First-principles data

Ba2LaAg (P4mm) | r²SCAN | Ba-5d N(EF) per eV per Ba atom 0.80 | La-5d N(EF) per eV per La atom 1.06 | La-4f N(EF) per eV per La atom 0.10 | Ag-4d N(EF) per eV per Ag atom 0.050
La₁₂ScSn₃ (P4/mmm) | r²SCAN | La-5d N(EF) per eV per La atom 1.16 | La-4f N(EF) per eV per La atom 0.14 | Sc-3d N(EF) per eV per Sc atom 0.95 | Sn-5s N(EF) per eV per Sn atom 0.020 | Sn-5p N(EF) per eV per Sn atom 0.39
Al₃Hf₃Pd₂Pt (P6̄) | r²SCAN | Hf-5d N(EF) per eV per Hf atom 0.79 | Pd-4d N(EF) per eV per Pd atom 0.15 | Pt-5d N(EF) per eV per Pt atom 0.20 | Al-3p N(EF) per eV per Al atom 0.27
Sn₃Ti₂ (Cmce) | r²SCAN | Ti-3d N(EF) per eV per Ti atom 0.70 | Sn-5s N(EF) per eV per Sn atom 0.016 | Sn-5p N(EF) per eV per Sn atom 0.15
IrPtZr₄ (P4/mcc) | r²SCAN | Zr-4d N(EF) per eV per Zr atom 1.20 | Ir-5d N(EF) per eV per Ir atom 0.34 | Pt-5d N(EF) per eV per Pt atom 0.17
Li8AuCd3 (Cm) | r²SCAN | Au-5d N(EF) per eV per Au atom 0.045 | Cd-4d N(EF) per eV per Cd atom 0.005
Fe₄ScSn (F4̄3m) | r²SCAN | Sc-3d N(EF) per eV per Sc atom 1.03 | Fe-3d N(EF) per eV per Fe atom 1.15 | Sn-5s N(EF) per eV per Sn atom 0.050 | Sn-5p N(EF) per eV per Sn atom 0.73
ReV₂ (I4/mmm) | r²SCAN | V-3d N(EF) per eV per V atom 0.43 | Re-5d N(EF) per eV per Re atom 0.15
AgGa₂PtSr (P4/nmm) | r²SCAN | Sr-4d N(EF) per eV per Sr atom 0.55 | Pt-5d N(EF) per eV per Pt atom 0.25 | Ag-4d N(EF) per eV per Ag atom 0.071 | Ga-4s N(EF) per eV per Ga atom 0.053 | Ga-4p N(EF) per eV per Ga atom 0.62
La3TiP5 (P63/mcm) | r²SCAN | La-5d N(EF) per eV per La atom 0.079 | La-4f N(EF) per eV per La atom 0.052 | Ti-3d N(EF) per eV per Ti atom 0.22 | P-3p N(EF) per eV per P atom 0.29
AuIn₃Sr₂ (Fmmm) | r²SCAN | Sr-4d N(EF) per eV per Sr atom 0.37 | Au-5d N(EF) per eV per Au atom 0.080 | In-5s N(EF) per eV per In atom 0.017 | In-5p N(EF) per eV per In atom 0.46
YPd2B2C (I4/mmm) | r²SCAN | Y-4d N(EF) per eV per Y atom 0.77 | Pd-4d N(EF) per eV per Pd atom 0.39 | B-2p N(EF) per eV per B atom 0.31 | C-2p N(EF) per eV per C atom 0.13
ordered RuTe₀.₅Se₁.₅ (Pm) | r²SCAN+rVV10 | Ru-4d N(EF) per eV per Ru atom 0.25 | Te-5s N(EF) per eV per Te atom 0.001 | Te-5p N(EF) per eV per Te atom 0.071 | Se-4p N(EF) per eV per Se atom 0.11
NiAuAl (I4mm) | r²SCAN | Ni-3d N(EF) per eV per Ni atom 0.50 | Au-5d N(EF) per eV per Au atom 0.079 | Al-3p N(EF) per eV per Al atom 0.25
AgInLaY (F4̄3m) | r²SCAN | La-5d N(EF) per eV per La atom 1.27 | La-4f N(EF) per eV per La atom 0.072 | Y-4d N(EF) per eV per Y atom 1.25 | Ag-4d N(EF) per eV per Ag atom 0.094 | In-5s N(EF) per eV per In atom 0.028 | In-5p N(EF) per eV per In atom 0.15
LaPd₂Sn₂ (C2/m) | r²SCAN | La-5d N(EF) per eV per La atom 0.87 | La-4f N(EF) per eV per La atom 0.088 | Pd-4d N(EF) per eV per Pd atom 0.25 | Sn-5s N(EF) per eV per Sn atom 0.051 | Sn-5p N(EF) per eV per Sn atom 0.39